Computed values

(0001) surface of β-Si3N4 with NH2 and NH coverages of 6.0 and 6.0 nm⁻², surface N atom (bonded to 2 H and Si, and to Zr of the adsorbate; 0.2 Å above the adsorbate-free surface's top heavy atom) beside the adsorbed product of the step N-H* + Zr(NEtMe)4 → N-Zr(NEtMe)3* + HNEtMe, at a coverage of 0.67/nm² by PBEsol ΔSCF on r²SCAN+rVV10 geometries (remark: its lab check passed, but had no case like this; the product may have lower forms) -> N 1s BE (vs. E_vac of the adsorbate-free surface, one-point calibration to experiment) 402.46 eV, N 1s binding energy shift relative to the substrate peak 1.91 eV
amorphous HfO2 surface at a coverage of 6.7 OH per nm², N atom (in C4H13HfN2O; bonded to 2 C and Hf, and to Hf of the surface) of the adsorbed product of the step O-Hf(NMe2)3* + H2O → O-Hf(NMe2)2(OH)* + HNMe2 (earlier: Hf(NMe2)4 binds at O-H and loses NMe2 as HNMe2), at a coverage of 0.84/nm² by HSE06 ΔSCF on r²SCAN+rVV10 geometries (remark: its lab check passed, but had no case like this; one small patch, and a learned potential made the glass; the product may have lower forms) -> N 1s BE (vs. E_vac of the adsorbate-free surface, one-point calibration to experiment) 402.62 eV
SiO2 on polar 4H-SiC surfaces, added N atom (bonded to 3 Si at 1.78 to 1.97 Å; 0.3 Å into the amorphous SiO2 from the interface at the Si face (0001) of 4H-SiC) at a C dangling bond (backed by three Si, a C adatom over a second-layer C) with N in place of the C (charge -1; spin moment 1 μB; 0.3 Å into the amorphous SiO2 from the interface at the Si face (0001) of 4H-SiC) in a stack by r²SCAN ΔSCF on HSE06 geometries (remark: atoms' shifts narrowly missed their lab check; one small model of the interface; the mean of any spin-split line; its carriers may lie in a trap of the stack's own; atoms move off their sites) -> N 1s CEBE (zero at E_V of 4H-SiC, scale calibrated to one measured line) 394.21 eV
Cu(111) (clean surface), N atom (bonded to 2 C and Si, and to Cu of the surface) of intact adsorbed trimethyl(pyrrolidino)silane, at a coverage of 0.67/nm² by PBEsol ΔSCF on r²SCAN+rVV10 geometries (remark: its lab check passed, but had no case like this) -> N 1s core-level binding energy relative to E_F (calibrated against one experimental peak) 398.65 eV
monoclinic ZrO2(-111) hydroxylated to 4.5 bridged OH groups/nm², N atom (bonded to H and 2 C; donating an H bond to O) of intact adsorbed pyrrole, at a coverage of 0.75/nm² by PBEsol ΔSCF on r²SCAN+rVV10 geometries (remark: its lab check passed, but had no case like this) -> N 1s BE (vs. E_vac of the adsorbate-free surface, one-point calibration to experiment) 404.80 eV
clean α-Al2O3(0001) slab, N atom (bonded to 2 C and Ta; one of 3 alike) of intact adsorbed Ta(NMe2)5, at a coverage of 0.73/nm² by HSE06 ΔSCF on r²SCAN+rVV10 geometries (remark: its lab check passed, but had no case like this; partly dissociated, with a bond stretched by over 18%; at best metastable, as a reacted form is lower) -> N 1s BE (vs. E_vac of the adsorbate-free surface, one-point calibration to experiment) 403.75 eV
bare Al(111), N atom (in NH; bonded to H, and to 3 Al of the surface) of the adsorbed product of the step NH2* → NH* + H* (earlier: NH2 is adsorbed alone), coverage 0.91 per nm² by RPBE ΔSCF on r²SCAN+rVV10 geometries (remark: its lab check passed, but had no case like this; the product may have lower forms) -> N 1s core-level binding energy relative to E_F (calibrated against one experimental peak) 397.48 eV
Co(0001) (clean surface), N atom (bonded to 2 C and Si; one of 3 alike) of intact adsorbed SiH(NMe2)3, at a coverage of 1.19/nm² by PBEsol ΔSCF on r²SCAN+rVV10 geometries (remark: its lab check passed, but had no case like this; at best metastable, as a reacted form is lower; the hole is probably overscreened in this small cell) -> N 1s core-level binding energy relative to E_F (calibrated against one experimental peak) 398.96 eV